Computed values

Compound & Symmetry & Case & Functional & Remark & Midgap formation energy [eV] \\
\hline
CdZn₄Se₅ & I-4m2, No. 119 & Se-on-Zn antisite, site 4e, (x, y, z) = (0, 0, 0.2), μ limit with the lowest defect E_form & r2SCAN with HSE06 band edges & further charges may be stable & 1.70 \\
LiCuCO3 & P21/c & interstitial Cu, in the growth that favours it most & r2SCAN with HSE06 band edges & further charges may be stable & 3.26 \\
Cu₂ZnSiTe₂S₂ & C2, No. 5 & N dopant on a Te site, in the growth regime where the defect forms most readily & r2SCAN with HSE06 band edges & - & 2.73 \\
Cs₃ZnH₅ & I4/mcm, No. 140 & Al dopant on a Zn site, in equilibrium with the host's decomposition products & r2SCAN with HSE06 band edges & further charges may be stable & -0.16 \\